First-principles data

crystal & space group & system & functional & remark & result \\
\hline
the gas-phase ligand exchange TaH2Cl3 + AlH3 → TaH3Cl2 + AlH2Cl & - & - & PBE0-D3(BJ)//ωB97X-D3(BJ) & not checked against measurements & reaction enthalpy at 298 K -11.4 kJ/mol \\
fluorinated (001)-oriented m-HfO$_{2}$ slab with 7.6 bridge-bonded F atoms per nm² & - & surface Hf atom (bonded to 4 O and 2 F, and to Cl of the adsorbate; 1.1 Å below the adsorbate-free surface's top heavy atom) beside intact adsorbed TiCl4, adsorbed at an areal density of 0.95/nm² & r2SCAN on r2SCAN+rVV10 geometries & one of several forms of this termination; the surface is metastable, as it has a lower form & Bader charge of Hf (ground state) 2.67 e; Bader charge of Hf (with the core hole, counting its charge) 2.81 e \\
BN & F-43m & B on N's site at the perfect screw dislocation, Burgers vector 1/2⟨110⟩, line along ⟨110⟩, lowest core structure found, one defect per 10.2 Å of line & DFT-r2SCAN & this method missed its lab check in Si & binding energy to the dislocation (positive if they attract, Fermi level at mid-gap, charge 0 at the core and -1 in the bulk) 2.69 eV; binding energy to the dislocation (positive if they attract, charge +1) 4.03 eV; binding energy to the dislocation (positive if they attract, charge 0) 3.28 eV; binding energy to the dislocation (positive if they attract, charge -1) 1.77 eV; binding energy to the dislocation (positive if they attract, charge -2) 1.81 eV \\
Mo_i in amorphous ZrSiO$_{4}$ & - & charge q = +1, E$_{F}$ − E$_{VBM}$ = E$_{g}$/2, mean of the per-cell minimum-energy sites & DD-PBE0 on r2SCAN geometries & not checked against measurements; a learned potential made the glass & solution energy (against a free Mo atom) -3.11 eV \\
near-interfacial N atom occupying one C site in a stack of SiO$_{2}$ on the polar planes of 4H-SiC & - & distance from interface 1 3.9 Å, within 4H-SiC, (0001) Si-face in contact with SiO$_{2}$ & DFT-r2SCAN & one site in one model; shallow levels aren't counted & stable charge across the gap of 4H-SiC 1 e \\
antipolar orthorhombic (Pbca) Hf0.5Zr0.5O2 with Sc on 6.25% of the cation sites and H on 3.12% of the anion sites & - & stress-free, one quasi-random Hf15Zr15Sc2O62H2 cell & r2SCAN+rVV10 & - & volume per cation site 33.20 Å³ \\
tetragonal ditantalum silicide & No. 140 & free-standing (110) slab, 0.73 nm thick,, 7 atomic layers thick, terminated on each side by Ta 0.75 Å above the next Si plane before relaxation, current in the [001] direction at 300 K & RPBE on rescaled r2SCAN geometries & not checked against measurements & ballistic conductance per width 5.72 G₀/nm; ballistic conductance per cross-sectional area 0.604 ×10¹⁵ S/m²; ratio to the bulk's ballistic conductance per area 1.22; ratio to the bulk's conductivity (at the same constant relaxation time) 1.18 \\
elementary step AlBr$_{2}$I* → AlBr$_{2}$* + I* on D0₂₃-type ZrAl$_{3}$(110) with Al termination & - & - & rev-vdW-DF2 & the saddle is mainly another motion than the bond's breaking & Al-I distance in the transition state (breaking bond) 2.85 Å; magnitude of the transition state's imaginary frequency (rigid slab) 17 cm-1; net Bader charge on the adsorbate in the transition state -1.20 e; zero-point correction to the forward barrier 0.00 eV \\
diamond-cubic Ge & Fd-3m & C on Ge's site next to interstitial H, at the measured lattice, charge 0, spin 1/2, about C3v symmetry, nucleus: Ge with 4 Ge at 2.44 to 2.45 Å, 5.98 Å from the atom with the most spin, mean of 3 alike & PBEsol on HSE06 geometries & the isotropic part lacks core polarization & isotropic ⁷³Ge hyperfine coupling a -12.8 MHz; axial ⁷³Ge hyperfine coupling b (A∥ = a + 2b) -1.06 MHz \\
capacitor at V = 0 (film: wurtzite Zn$_{0.67}$Mg$_{0.33}$O (0001), both electrodes: CoSi$_{2}$ (111) with Si termination) & - & 8 cation planes thick, ordered alloy with zigzag chains of the rarer cation, fluorite-type CoSi2 strained to fit the film, single domain, at the interface that the polarization points away from & r2SCAN+rVV10 & not checked against measurements; an electrode reconstructed; an interface reacted & areal density of contacts from the film's Mg to the electrode's Co 1.2 per nm²; shortest length of contacts from the film's Mg to the electrode's Co 3.12 Å; mean length of contacts from the film's Mg to the electrode's Co 3.12 Å \\
Si0.5Ge0.5(100)-(2×1), with one H on each dimer atom & - & etch step (*Ge)(*Si)(*SiH)GeH + H(g) → (*Ge)(*SiH)GeH2 + *Si• (H• breaking the Ge-Si back bond, from the Ge side), at a site with one Ge that starts bonded to H at 1.54, Si at 2.40, Si at 2.46 and Ge at 2.44 Å, whose 2.40 Å bond breaks, 1.22 nm² cell & rev-vdW-DF2//r2SCAN+rVV10 & not checked against measurements; one random arrangement of the alloy & reaction energy (from the separated reactants to the product) -1.00 eV \\
CdCl$_{2}$ stacked on HfSe$_{2}$ in parallel orientation, AbC CaB registry & - & stacking written from the bottom layer up, anion sites capitalized, lattice mismatch fully accommodated by strain & rev-vdW-DF2 & not checked against measurements; sensitive to the choice of valence shells & energy relative to AbC AbC stacking 64.22 meV per unit cell; interlayer spacing between the facing atomic planes 3.641 Å \\